Calculated properties

| Compound | Case | Theory | Remark | Coverage-induced change in adsorption energy from the clean surface (positive if weaker) [eV] |
|---|---|---|---|---|
| SiH3SiHSiH3 on NbSi2(10-12) with Si termination and an Cl precoverage of 9.1 per nm² | in-plane cell area 1.53 nm² | r2SCAN+rVV10//rev-vdW-DF2 | the same calculation in rev-vdW-DF2 missed its lab check on clean surfaces; the surface itself rearranges; the layer rearranges into a higher form than its reference, and a lower one may exist; an adsorbed state may be short-lived; the layer has a lower arrangement that the search missed; the search may have missed a lower arrangement of the layer; may include a further rebuilding of the surface | 1.89 |